Computed values

Calculations on Zr4Cr2IrRh (space group P4/mmm) (on the lattice of Nb4Cr2IrRh) with PBEsol yield an average nearest-neighbour interatomic distance of 2.673 Å and an average distance from the Zr site to its 14 nearest neighbors of 2.870 Å.
Calculations on the rubidium gold fluoride RbAuF$_6$ (space group R$\bar{3}$) (+1% biaxial strain in (0001), no Poisson relaxation) with HSE06 (remark: doubtful: two programs disagree under PBEsol) yield an average nearest-neighbour interatomic distance of 2.051 Å.
Calculations on the Fe-Co-Ni compound FeCo$_3$Ni (space group Pmm2) (lattice parameters set to IrCo$_3$Ni values) with PBEsol yield an average nearest-neighbour interatomic distance of 2.463 Å and an average distance from the Fe site to its 12 nearest neighbors of 2.522 Å.
With r2SCAN+rVV10, we obtain for C$_6$H$_8$Cl$_2$N$_2$Pd (space group P2/c) (+2% biaxial strain in (010), no Poisson relaxation) an average nearest-neighbour interatomic distance of 1.278 Å, a smallest first-neighbour distance of nitrogen of 1.024 Å and a distance from nitrogen to the furthest atom in its first coordination sphere of 1.028 Å.
Calculations on the zirconium molybdenum silicide Zr$_2$MoSi$_2$ (space group P4/mbm) (shear strain of +3.6% between the [110] and [001] directions) with r2SCAN yield an average nearest-neighbour interatomic distance of 2.555 Å, a smallest first-neighbour distance of silicon of 2.417 Å and a distance from silicon to the furthest atom in its first coordination sphere of 2.837 Å.
With r2SCAN, we obtain for the barium niobium oxide Ba$_2$Nb$_5$O$_9$ (space group P4/mmm) (+2.25% biaxial strain in (100), no Poisson relaxation) an average nearest-neighbour interatomic distance of 2.184 Å, a smallest first-neighbour distance of oxygen of 1.991 Å and a distance from oxygen to the furthest atom in its first coordination sphere of 2.246 Å.
Calculations on the bismuth hafnium oxide Bi$_{12}$HfO$_{20}$ (space group I23) (+3.6% biaxial strain in (001), no Poisson relaxation) with r2SCAN yield an average nearest-neighbour interatomic distance of 2.079 Å, a smallest first-neighbour distance of bismuth of 2.067 Å and a distance from bismuth to the furthest atom in its first coordination sphere of 2.280 Å.
With r2SCAN, we obtain for GeP$_4$Pb$_2$Si (space group I$\bar{4}$) (lattice parameters set to Hg$_2$GeSiP$_4$ values) an average nearest-neighbour interatomic distance of 2.297 Å and an average distance from the Pb site to its 4 nearest neighbors of 2.694 Å.
With r2SCAN, we obtain for Sr3Ag4Si2 (space group C2/m) (on the lattice of Sr3Zn4Si2) an average nearest-neighbour interatomic distance of 2.716 Å and an average distance from the Ag site to its 3 nearest neighbors of 2.566 Å.
Calculations on the Mg-Ti-Pt-Ga compound MgTiPt$_4$Ga$_2$ (space group Amm2) (lattice parameters set to MgScPt$_4$Ga$_2$ values) with r2SCAN yield an average nearest-neighbour interatomic distance of 2.596 Å and an average distance from the Ti site to its 13 nearest neighbors of 2.921 Å.
Calculations on the Y-Ag-Sn compound YAgSn (space group P6$_3$mc) (+3.6% biaxial strain in (0001), no Poisson relaxation) with r2SCAN yield an average nearest-neighbour interatomic distance of 2.979 Å, a smallest first-neighbour distance of yttrium of 3.117 Å and a distance from yttrium to the furthest atom in its first coordination sphere of 3.723 Å.
Calculations on S$_3$SeSn$_4$Te$_4$ (space group Cm) (shear strain of +3.6% between the [010] and [100] directions) with r2SCAN+D3(BJ) yield an average nearest-neighbour interatomic distance of 2.719 Å, a smallest first-neighbour distance of sulfur of 2.613 Å and a distance from sulfur to the furthest atom in its first coordination sphere of 2.665 Å.
Calculations on the gadolinium copper aluminum germanide GdCuAl$_4$Ge$_2$ (space group R$\bar{3}$m) (lattice parameters set to GdAuAl$_4$Ge$_2$ values) with PBEsol yield an average nearest-neighbour interatomic distance of 2.579 Å and an average distance from the Cu site to its 8 nearest neighbors of 2.512 Å.
Calculations on Ba2CuP2 (space group Cmc21) (+1.5% shear strain between [100] and [001]) with r2SCAN yield an average nearest-neighbour interatomic distance of 2.666 Å, a smallest first-neighbour distance of phosphorus of 2.282 Å and a distance from phosphorus to the furthest atom in its first coordination sphere of 2.319 Å.
Calculations on Cs2MgSnSe4 (space group I-42m) (on the lattice of Cs2MgSnTe4) with PBEsol yield an average nearest-neighbour interatomic distance of 2.877 Å and an average distance from the Se site to its 2 nearest neighbors of 2.648 Å.
Calculations on the Cr-Ru compound Cr$_8$Ru (space group I4/mmm) (+3% biaxial strain in (001), no Poisson relaxation) with r2SCAN yield an average nearest-neighbour interatomic distance of 2.454 Å, a smallest first-neighbour distance of ruthenium of 2.585 Å and a distance from ruthenium to the furthest atom in its first coordination sphere of 2.955 Å.
With r2SCAN, we obtain for the scandium silver indium sulfide ScAg$_2$InS$_4$ (space group P2/m) (lattice parameters set to ScAg$_2$BiS$_4$ values) an average nearest-neighbour interatomic distance of 2.699 Å and an average distance from the In site to its 6 nearest neighbors of 2.696 Å.
Calculations on PtSe$_2$Te$_4$Ti$_2$ (space group P$\bar{6}$m2) (lattice parameters set to PtMo$_2$Se$_2$Te$_4$ values) with r2SCAN+rVV10 yield an average nearest-neighbour interatomic distance of 2.677 Å and an average distance from the Ti site to its 6 nearest neighbors of 2.746 Å.
Calculations on AsIn$_4$NP$_2$ (space group Pm) (-3% biaxial strain in (100), no Poisson relaxation) with r2SCAN yield an average nearest-neighbour interatomic distance of 2.334 Å, a smallest first-neighbour distance of arsenic of 2.564 Å and a distance from arsenic to the furthest atom in its first coordination sphere of 2.611 Å.
Calculations on the magnesium tin selenide MgSnSe$_2$ (space group P$\bar{6}$m2) (lattice parameters set to MgZnSe$_2$ values) with PBEsol yield an average nearest-neighbour interatomic distance of 2.514 Å and an average distance from the Sn site to its 5 nearest neighbors of 2.638 Å.
With r2SCAN, we obtain for the Zr-Pt-Zn-Hg compound Zr$_8$Pt$_4$Zn$_3$Hg (space group Immm) (+3% biaxial strain in (001), no Poisson relaxation) an average nearest-neighbour interatomic distance of 2.875 Å, a smallest first-neighbour distance of platinum of 2.792 Å and a distance from platinum to the furthest atom in its first coordination sphere of 3.291 Å.
Calculations on STeY (space group Cm) (lattice parameters set to YSeS values) with HSE06 yield an average nearest-neighbour interatomic distance of 2.624 Å and an average Te-site bond length (first coordination sphere) of 2.742 Å.
Calculations on the Au-Zn-Sn compound AuZn$_2$Sn (space group P4/mmm) (lattice parameters set to AuZn$_2$Ag values) with PBEsol yield an average nearest-neighbour interatomic distance of 2.659 Å and an average distance from the Sn site to its 8 nearest neighbors of 2.813 Å.
With r2SCAN, we obtain for AsC$_4$Cr$_6$P$_3$Ti$_2$ (space group Cm) (lattice parameters set to Ti$_2$V$_6$C$_4$AsP$_3$ values) (remark: doubtful) an average nearest-neighbour interatomic distance of 2.153 Å and an average distance from the Cr site to its 3 nearest neighbors of 2.062 Å.